Calculated properties

trigonal Sn$_3$Si$_3$C$_4$Ge$_2$ [#156] by rev-vdW-DF2 → a-axis length 3.179 angstrom, unit-cell parameter c 22.69 angstrom, density 5.298 g/cm3, avg. NN distance r$_{NN}$ 2.100 angstrom
orthorhombic AuGa$_3$ [#38] by optB86b-vdW → average DOS within approximately ±0.2 eV of the Fermi level 0.362 states/eV per atom, average Fermi velocity 10.34 10⁵ m/s